DFT results

Ag at the Σ9 (114)[1$\bar{1}$0] symmetric tilt boundary in body-centred cubic Mo, Mo-site substitution, solute areal density 1.19 nm⁻² by LAK + Landauer transport (remark: the same calculation in r2SCAN missed its lab check on pure metals' clean boundaries; may not be converged) -> RA_doped − RA_clean 0.036 fΩ m², resistance–area product (RA) 0.995 fΩ m², average electron reflection coefficient 54.1 %, Landauer conductance per unit cross-sectional area 0.5439 ×10¹⁵ S/m²
aluminum occupying ruthenium sites at a Σ7 (321)/[$\bar{1}$11] symmetrical tilt boundary in RuAl with the CsCl structure, 3.0 solutes per nm² of boundary by r2SCAN + Landauer transport (remark: this method missed its lab check on pure metals' clean boundaries; may not be converged) -> RA_doped − RA_clean 0.36 fΩ m², resistance–area product (RA) 1.48 fΩ m², average electron reflection coefficient 67.0 %, Landauer conductance per unit cross-sectional area 0.4515 ×10¹⁵ S/m²
Ag at the Σ13 (320)[001] symmetric tilt grain boundary in fcc Cu, substituting for Cu, 1.45 solute atoms per nm² by PBEsol + Landauer transport (remark: the same calculation in r2SCAN missed its lab check on pure metals' clean boundaries; may not be converged) -> RA_doped − RA_clean 0.017 fΩ m², resistance–area product (RA) 0.133 fΩ m², average electron reflection coefficient 13.4 %, Landauer conductance per unit cross-sectional area 1.009 ×10¹⁵ S/m²
Ta at the (11-21)[1-100] symmetric tilt grain boundary in hcp Ru, substituting for Ru, 4.77 solute atoms per nm² by LAK + Landauer transport (remark: the same calculation in r2SCAN missed its lab check on pure metals' clean boundaries; may not be converged) -> RA_doped − RA_clean 0.231 fΩ m², resistance–area product (RA) 0.628 fΩ m², average electron reflection coefficient 49.7 %, Landauer conductance per unit cross-sectional area 0.7913 ×10¹⁵ S/m²
W at the Σ5 [001] symmetric tilt grain boundary with (210) boundary plane in fcc Rh, Rh-site substitution, solute areal density 3.1 nm⁻² by LAK + Landauer transport (remark: the same calculation in r2SCAN missed its lab check on pure metals' clean boundaries; may not be converged) -> RA_doped − RA_clean 0.157 fΩ m², resistance–area product (RA) 0.459 fΩ m², average electron reflection coefficient 52.1 %, Landauer conductance per unit cross-sectional area 1.135 ×10¹⁵ S/m²